Within MACE-MPA-0 (machine-learned potential), orthorhombic BaAg2SiSe2Te2 (Fmm2) (remark: without LO-TO splitting) is found to have a highest phonon wavenumber at q = 0 (without LO–TO splitting) of 367 cm^-1.
Mo2RhNi (Pmmm) was studied in PBEsol (remark: without LO-TO splitting), where its highest phonon wavenumber at q = 0 (without LO–TO splitting) equals 246 cm^-1.
monoclinic HfGeN2O (Cc) was studied in PBEsol (remark: without LO-TO splitting), where its highest phonon wavenumber at q = 0 (without LO–TO splitting) equals 891 cm^-1.
Within PET-OMat-S (machine-learned potential), tetragonal VPt8 (I4/mmm) (remark: without LO-TO splitting) is found to have a highest phonon wavenumber at q = 0 (without LO–TO splitting) of 182 cm^-1.
tetragonal Ag3Cu2 (P4mm) was studied in PET-MAD-S 1.6 (machine-learned potential) (remark: without LO-TO splitting), where its highest phonon wavenumber at q = 0 (without LO–TO splitting) equals 217 cm^-1.
orthorhombic K2AuCoO4 (Amm2) was studied in PBEsol (remark: without LO-TO splitting), where its highest phonon wavenumber at q = 0 (without LO–TO splitting) equals 629 cm^-1.
monoclinic CaYO4 (Cm) was studied in PBEsol (remark: without LO-TO splitting), where its highest phonon wavenumber at q = 0 (without LO–TO splitting) equals 1052 cm^-1.
Within PET-OMat-S (machine-learned potential), monoclinic Zr3Nb2N5 (C2/m) (remark: without LO-TO splitting) is found to have a highest phonon wavenumber at q = 0 (without LO–TO splitting) of 522 cm^-1.